First-principles data

Task: estimate the PBEsol result for CuMnAs (space group Pmm2) (+0.5% biaxial strain in the (001) plane).
Answer: atomic volume 13.8 Å³/atom